Computed values

(1 0 0) AgHg2AlS4 surface (I-42m), 11.5 Å thick; DFT (LDA); valence band maximum below the vacuum level: 6.32 eV